crystal & symmetry & theory & result \\
\hline
C26H26Cu2N8O8 & P-1 & r2SCAN+rVV10 & C45 -0.8 GPa; C46 -0.2 GPa; C56 -0.8 GPa \\
AsSBr & P21/c & r2SCAN+rVV10 & EFG tensor eigenvalue Vzz for As -18.1 ×10²¹ V/m²; asymmetry parameter η of the As EFG tensor 0.58; magnitude of the As quadrupole coupling constant 136 MHz; highest-frequency As NQR line 71.6 MHz; EFG tensor eigenvalue Vzz for S -16.2 ×10²¹ V/m²; asymmetry parameter η of the S EFG tensor 0.66 \\